Calculated properties

According to RPBE//r2SCAN+rVV10, the reaction BH3(g) → BH2* + H* (dissociative adsorption; BH2 goes to the Ge atom and H to the Si atom) at the two atoms of one dimer (bare Si and bare Ge) on unpassivated, adsorbate-free Si(001) surface, 2×1 (2.36 nm² cell) (remark: r2SCAN+rVV10 missed its lab check on barriers) has an activation barrier from the adsorbed state of 0.12 eV and a transition-state energy relative to the separated reactants of -1.14 eV.
According to r2SCAN+rVV10, the reaction Hf(MeCp)2Me2 → HfC13H15* + H* + H* + CH3* (in which further bonds part too; Hf(MeCp)2Me2 = dimethylbis(methylcyclopentadienyl)hafnium) on bare W(110) slab (1.13 nm² cell) (remark: this method missed its lab check on barriers; a higher saddle may lie on the way; crowded by its periodic images; other bonds change too; the adsorbed molecule has a nearly broken bond) has an E$_{a}$ from the adsorbed state of 0.19 eV.
At the rev-vdW-DF2//r2SCAN+rVV10 level, the reaction O-H* + Mo(cht)(CO)3 → O-Mo(CO)3(cht·H)* (Mo(cht)(CO)3 = tricarbonyl(cycloheptatriene)molybdenum) on amorphous Al$_{2}$O$_{3}$ with 7.2×10¹⁴ OH/cm² (1.11 nm² cell) (remark: r2SCAN+rVV10 missed its lab check on barriers; a lower path may exist; one patch of a glass that a learned potential made; the slab has a lower form) shows an E$_{a}$ from the adsorbed state of 1.37 eV and a transition-state energy relative to the separated reactants of 0.38 eV.
At the HSE06-D3(BJ)//r2SCAN+rVV10 level, the etch step (*O)2SiF2 + HF(g) → (*O)SiF3 + *OH (HF breaking the Si-O back bond) on α-quartz SiO2(0001) with 9.7 F per nm² (1.44 nm² cell) (remark: r2SCAN+rVV10 missed its lab check on barriers) shows an energy barrier from the adsorbed reactants to the transition state of 1.23 eV, a transition-state energy relative to the separated reactants of 1.00 eV and a reverse barrier of 0.97 eV.
According to optB88-vdW//r2SCAN+rVV10, the reaction HfCp2Cl2 → HfC10H10Cl* + Cl* (HfCp2Cl2 = dichlorobis(cyclopentadienyl)hafnium) on amorphous HfO$_{2}$ with 6.7×10¹⁴ OH/cm² (1.19 nm² cell) (remark: r2SCAN+rVV10 missed its lab check on barriers; one patch of a glass that a learned potential made; the saddle covers only part of the step) has an E$_{a}$ from the adsorbed state of 1.18 eV and a transition-state energy relative to the separated reactants of -0.32 eV.
According to r2SCAN+rVV10, the reaction SiMe3(NMe2) → SiMe3* + NMe2* (dissociative adsorption) on adsorbate-free Ge(100) reconstructed p(2×2) with buckled dimers (1.28 nm² cell) (remark: this method missed its lab check on barriers) has an activation barrier from the adsorbed state of 1.30 eV, a transition-state energy relative to the separated reactants of -0.15 eV, a reverse barrier of 1.30 eV and an overall reaction barrier, maximum energy rise from any state to a subsequent state of 1.30 eV.
At the RPBE//r2SCAN+rVV10 level, the etch step HF(g) → F (on 2 Cu) + H (on 3 Cu) (HF breaking its H-F bond) on bare Cu(110) (1.08 nm² cell) (remark: not checked against measurements) shows an intrinsic activation energy (relative to the adsorbed reactant) of 0.59 eV, a transition-state energy relative to the separated reactants of 0.60 eV and a reverse barrier of 0.83 eV.
According to rev-vdW-DF2//r2SCAN+rVV10, the reaction Mo(PhEt)2 → Mo(PhEt)* + PhEt* (Mo(PhEt)2 = bis(ethylbenzene)molybdenum) at a full inhibitor layer of butanethiol (bound by BuSH → C4H9S* + ½ H2; 5.6 per nm²) on clean TiN(100) surface (1.78 nm² cell) (remark: not checked against measurements; a structure isn't fully relaxed; from a constrained structure, not a true saddle; its electronic state is in doubt; the inhibitors move aside, over an unknown barrier; the reference layer relaxed to a lower form) has an E$_{a}$ from the adsorbed state of 10.12 eV.
At the r2SCAN+rVV10 level, the etch step *AlI + *I → AlI2(g) (the Al is an adatom, and takes I from the terrace) on Al(111) bearing 0.9 terrace I per nm² (1.10 nm² cell) (remark: not checked against measurements; the saddle may be that of another motion) shows an energy barrier of 0.01 eV and a backward barrier from the adsorbed product state of 0.30 eV.
According to rev-vdW-DF2//r2SCAN+rVV10, the reaction GaCH3(g) + H* → GaH(CH3)* (insertion in a surface bond) at a surface Si atom on H-covered Si(001)-2×1 (2.36 nm² cell) (remark: not checked against measurements) has an E$_{a}$ (from the adsorbed state) of 0.79 eV, a transition-state energy relative to the separated reactants of 0.18 eV and a reverse barrier of 1.26 eV.
At the optB88-vdW//r2SCAN+rVV10 level, the reaction [C4H9O3P]H* + MoCl5 → [C4H9O3P]MoCl4* + HCl at a full inhibitor layer of butylphosphonic acid (bound by BuPO3H2 → PC4H10O3* + ½ H2; 5.9 per nm²) on bare Mo(110) (1.54 nm² cell) (remark: not checked against measurements; from a constrained structure, not a true saddle; the adsorbed precursor is ionized, so this holds only at about one per cell) shows an E$_{a}$ from the adsorbed state of 5.03 eV.
According to HSE06-D3(BJ)//r2SCAN+rVV10, the reaction RuCpEt(CO)2 → Ru(C5H5)Et(CO)* + CO (RuCpEt(CO)2 = dicarbonyl(cyclopentadienyl)(ethyl)ruthenium) on amorphous Ta$_{2}$O$_{5}$ with 4.7×10¹⁴ OH/cm² (1.27 nm² cell) (remark: r2SCAN+rVV10 missed its lab check on barriers; one patch of a glass that a learned potential made; the saddle may be that of another motion; the slab has a lower form) has an E$_{a}$ from the adsorbed state of 2.20 eV and a transition-state energy relative to the separated reactants of 0.86 eV.